[HSE06] Li2NiO2 (space group P-3m1), 120° magnetic spiral: magnetic moment = 0.00 μB/atom
[LDA] BaCr2O5 (space group Pmmn), +1.5% uniaxial strain along [001]: largest local magnetic moment (spin contribution) = 1.715 μB
[LDA] C5H11NO2 (space group P21/c), at 2 GPa (remark: doubtful): electron effective mass = 2.99 m0
[PET-OMat-S (machine-learned potential)] Co3In3Ni2 (space group P-62m): elastic stiffness constant C44 = 37.18 GPa, ν (Hill average) = 0.425